Within HSE06, Li4PaS5 (space group I4/m) is found to have a size of the largest magnetic moment inside any sulfur atomic sphere of 0.19 μB. Within r2SCAN, La4Ti5O2S12 (space group No. 38) is found to have an energy above hull (E_hull) of 18 meV per atom, an energy of cohesion of 5.72 eV/atom and a ρ of 4.43 g/cc. Sb-121 Moessbauer spectrometry of FeSbTe (space group No. 31) was studied in r2SCAN, where its isomer shift (IS) at the Sb site relative to InSb equals -0.56 mm/s, its antimony nuclear quadrupole coupling e²Qq equals -12.25 mm/s, its principal component of the electric field gradient at the antimony site equals 27.9 ×10²¹ V/m² and its electric field gradient asymmetry η at the antimony nucleus equals 0.71. Within r2SCAN+rVV10, C4H7CdIN2OS2 (space group No. 14) is found to have a principal component of the electric field gradient at the iodine site of -22.0 ×10²¹ V/m², an electric field gradient asymmetry η at the iodine nucleus of 0.35, an absolute value of the nuclear quadrupole coupling constant of iodine of 365 MHz and a highest-frequency I NQR line of 107 MHz.